Bi₂O₂S (Pnnm) | r²SCAN | magnetic moment per atom 0.0 μB/atom
Bi₂MoO₆ (Aea2) | HSE06 | calculated E_gap with SO coupling 3.48 eV | density ρ 7.85 g/cc | decomposition energy (negative if stable) -4 meV per atom [expt.: Bi2MoO6 (Pca21): band gap = 2.8 eV; Bi2MoO6 (γ, Pca21): density = 8.25 g/cm³ (X-ray density, X-ray diffraction)]
HgPd₅Se (P4/mmm) | r²SCAN | density ρ 11.61 g/cc | decomposition energy (negative if stable) -18 meV per atom | E_coh 3.58 eV atom⁻¹ | N(E_F) 0.33 per eV per atom
As₅Ba₂Cs (Cmc2₁) | r2SCAN+rVV10 | shear modulus μ 16 GPa | elastic modulus 42 GPa
Au₅MgNa (I-4m2), (110) facet | r²SCAN | adsorption energy of COOH calculated with the r²SCAN functional -0.96 eV | adsorption energy of HCOO calculated with the r²SCAN functional -1.62 eV | r2SCAN adsorption energy difference (COOH minus HCOO) 0.66 eV
CuTe₂Y (P3m1), (0001) facet | r2SCAN+rVV10 (remark: may be polar) | surface energy per unit area 0.4 J/m2
MgYZn (P-62m), (21-31) facet | r²SCAN | surface energy per unit area 1.2 J/m2
P₂STb₃ (Immm) | r2SCAN+rVV10 | bulk modulus 98 GPa
ZnGa3ON3 (P1) | HSE06 | min[E_CB2(k) − E_CB1(k)] for k near the CBM (HSE06, up to 5 eV) 1.89 eV
LiTi4VO8 (C2/m) | r2SCAN+U | density ρ 4.08 g/cc | decomposition energy (negative if stable) 51 meV per atom
N₂NaNb (R-3m) | r²SCAN | density ρ 5.02 g/cc | decomposition energy (negative if stable) 12 meV per atom | E_coh 5.26 eV atom⁻¹
LiHoGe (P-62m), (11-20) surface | r²SCAN | surface energy per unit area 1.4 J/m2
CsCl-type MgPd, (110) facet | RPBE (remark: on (110), next to Pd) | RPBE activation energy for H₂ dissociation from the gas phase 0.35 eV | RPBE energy of the H₂ dissociation transition state relative to the gas-phase molecule and clean surface 0.35 eV | DFT-RPBE energy of side-by-side H₂ dissociation products -0.11 eV
N₅TiZr₄ (C2/m) | r²SCAN | magnetic moment per atom 0.0 μB/atom
ZB AsGa | G0W0@r2SCAN | calculated G₀W₀ gap 1.47 eV [expt.: band gap = 1.42 eV (298 K, direct)]
Ho₂Nb₃Si₄ (P2₁/c) | r²SCAN | bulk modulus 150 GPa
BaS₃Sn (Pnma) | r²SCAN | energy of the self-trapped hole level above the valence band maximum 0.46 eV | self-trapped hole (STH) binding energy 0.058 eV
F₄₈LaTi₇Zn₈ (R-3), (01-12) facet | r²SCAN | surface energy per unit area 0.3 J/m2
La2Y3Ru2 (C2/c) | HSE06 | magnetic moment per atom 0.0 μB/atom
Fe2Al13 (P-1) | r²SCAN | ΔH_f 0.0 eV atom⁻¹
La8Ge3SbTe4 (R-3m) | r2SCAN+rVV10 | volume 33 A^3/atom
Mo₁₂O₄₈Sc₇W (P1) | r²SCAN | density ρ 3.26 g/cc | decomposition energy (negative if stable) 29 meV per atom | E_coh 6.11 eV atom⁻¹
rock-salt BiY (Fm-3m) | r²SCAN | ΔH_f -1.1 eV atom⁻¹ [expt.: formation enthalpy = -44 kcal/mol (NaCl type)]
Ga₃NO₃ (R-3m) | HSE06 | calculated E_gap 3.4 eV